## TlIn2GaTe4 in I222
r2SCAN, of the electrons alone, at long wavelengths results
birefringence: 0.189
refractive index: 3.448

## Tl3NbO4 in P63
r2SCANh, of the electrons alone, at long wavelengths results
birefringence: 0.047
refractive index: 1.953